First-principles data

We ran transition-state theory on r²SCAN+rVV10 on Si(NCO)4 adsorbed on a full inhibitor layer of butanethiol (bound by BuSH → C4H9S* + ½ H2; 6.1 per nm²), less one molecule per cell, on clean Cu(111) (cell footprint 1.48 nm²) (remark: not checked against measurements; with estimated vibrations) and found that its Arrhenius parameter E$_{a}$ of molecular desorption at 250 °C is 0.64 eV, its base-10 logarithm of the Arrhenius A factor for non-dissociative desorption in s⁻¹ at 250 °C is 17.8, its common logarithm of k$_{des}$ in s⁻¹ for the molecularly adsorbed species leaving intact at 150 °C is 10.1, its common logarithm of k$_{des}$ in s⁻¹ for the molecularly adsorbed species leaving intact at 250 °C is 11.6 and its common logarithm of k$_{des}$ in s⁻¹ for the molecularly adsorbed species leaving intact at 350 °C is 12.6.
We ran transition-state theory on r²SCAN+rVV10 on the reaction O-[C6H12BO2]* + HfCl4 → O-HfCl3* + [C6H12BO2]Cl at a full inhibitor layer of pinacolborane (bound by HBpin + H* → BC6H12O2* + H2; 3.3 per nm²), less one molecule per cell, on amorphous HfO$_{2}$ with 6.7 OH/nm² (in-plane cell area 1.19 nm², pressure of the gas 10 Pa) (remark: not checked against measurements; one patch of a glass that a learned potential made; with estimated vibrations) and found that its log10 of the forward prefactor in s⁻¹ at 250 °C, with the adsorbed state as the initial state is 12.1 and its log10 of the first-order rate constant for reaction of the adsorbed species, in s⁻¹, at 250 °C is 2.9.
When WCl5 adsorbed on a full inhibitor layer of butanethiol (bound by BuSH → C4H9S* + ½ H2; 6.1 per nm²) on clean W(110) (in-plane cell area 1.48 nm², pressure of the gas 10 Pa) is calculated with transition-state theory on rev-vdW-DF2//r²SCAN+rVV10 (remark: not checked against measurements; the adsorbed precursor is ionized, so this holds only at about one per cell; with estimated vibrations), the log10 θ$_{eq}$ of the intact molecule at 400 °C, neglecting reactions is -6.6.
When the reaction Mo(PhEt)2 → Mo(PhEt)* + PhEt (Mo(PhEt)2 = bis(ethylbenzene)molybdenum) on Si-CH$_{3}$-terminated amorphous SiO$_{2}$ (4.1 groups per nm²) (cell footprint 1.45 nm²) is calculated with optB88-vdW//r²SCAN+rVV10 (remark: not checked against measurements; may include the release of crowding strain; one patch of a glass that a learned potential made; the slab may have a lower form), the reaction energy including product desorption, relative to the separated reactants is 2.02 eV.
When the reaction O-H* + Mo(PhEt)2 → O-Mo(PhEt)(PhEt·H)* (Mo(PhEt)2 = bis(ethylbenzene)molybdenum) on (0001) surface of β-Si$_{3}$N$_{4}$ with 6.0 OH and 6.0 NH groups per square nanometre (in-plane cell area 1.50 nm², pressure of the gas 10 Pa) is calculated with transition-state theory on optB88-vdW//r²SCAN+rVV10 (remark: r2SCAN+rVV10 missed its lab check on sticking probabilities; a lower path may exist; the product can fall back, so it assumes a further step that takes 1 s; the slab has a lower form), the log10 of net reaction events per site per second at 150 °C, disregarding competing reactions is -9.5, the log10 of net reaction events per site per second at 250 °C, disregarding competing reactions is -10.6, the log10 of net reaction events per site per second at 350 °C, disregarding competing reactions is -11.3 and the log10 of net reaction events per site per second at 450 °C, disregarding competing reactions is -11.8.
We ran rev-vdW-DF2//r²SCAN+rVV10 on the reaction [CHO2]* + Mo(CO)6 → [CHO2]Mo(CO)5* + CO at a full inhibitor layer of HCOOH (bound by HCOOH → CHO2* + ½ H2; 5.6 per nm²), less one molecule per cell, on pristine (100) surface of TiN (cell footprint 1.78 nm²) (remark: not checked against measurements; from a constrained structure, not a true saddle; its electronic state is in doubt) and found that its energy barrier with respect to the adsorbed state is 1.65 eV.
We ran transition-state theory on optB88-vdW//r²SCAN+rVV10 on the reaction [C6H9]* + RuO4 → [C6H9]O2RuO2* at a full inhibitor layer of 1-hexyne (bound by BuCCH → C6H9* + ½ H2; 6.3 per nm²), less one molecule per cell, on bare Ru(0001) (1.57 nm² cell, gas at 10 Pa) (remark: not checked against measurements; from a constrained structure, not a true saddle; the adsorbed precursor is ionized, so this holds only at about one per cell; the rate leaves out the wait in a deeper state, so may be far too fast; the top may be a constrained point on the way into the layer; with estimated vibrations) and found that its log10 of net reaction events per site per second at 150 °C, disregarding competing reactions is 4.3, its log10 of net reaction events per site per second at 250 °C, disregarding competing reactions is 4.2 and its log10 of net reaction events per site per second at 350 °C, disregarding competing reactions is 3.7.
When the reaction MoCl5 → MoCl4* + Cl* at a full inhibitor layer of bis(dimethylamino)dimethylsilane (bound by SiMe2(NMe2)2 + H* → SiC4H12N* + C2H7N; 2.0 per nm²) on amorphous MoO$_{3}$ surface bearing 4.1 OH groups per square nanometer, a model of the native oxide on Mo metal (cell footprint 1.46 nm²) is calculated with r²SCAN+rVV10 (remark: not checked against measurements; a product has no bond to the surface, and might desorb; a surface atom is drawn up, over an unknown barrier; one patch of a glass that a learned potential made), the ΔE$_{r}$ for forming the adsorbed products from the non-interacting reactants is -1.42 eV.
When the reaction Ta(NtBu)(NMe2)3 → C10H26N4Ta* + H* (by C-H scission; Ta(NtBu)(NMe2)3 = (tert-butylimido)tris(dimethylamido)tantalum) at a full inhibitor layer of (dimethylamino)trimethylsilane (bound by SiMe3(NMe2) → SiC5H14N* + ½ H2; 2.0 per nm²) on bare Mo(110) (1.54 nm² cell) is calculated with r²SCAN+rVV10 (remark: not checked against measurements), the E$_{TS}$ relative to the separated reactants is 0.59 eV, the energy barrier with respect to the adsorbed state is 1.26 eV and the ΔE‡ shift of the TS level by the inhibitor (inhibited − uninhibited, best site on each) is 4.09 eV.